DFT results

- ordered Hf<sub>0.5</sub>Ti<sub>0.5</sub>Si<sub>2</sub> [Amm2, no. 38]: PBEsol formation energy per atom -0.66 eV/atom